Compound; Case; Theory; Remark; (0/-1) charge transition level above the VBM of 4H-SiC [eV]; (-1/-2) charge transition level above the VBM of 4H-SiC [eV]
C vacancy with added 2 H near the interface of SiO2 on the polar faces of 4H-SiC; distance from interface 1 3.8 Å, within 4H-SiC, (0001) Si-face in contact with SiO2; HSE06; "one site in one model; a metastable level; this method missed its lab check"; 2.94; 2.91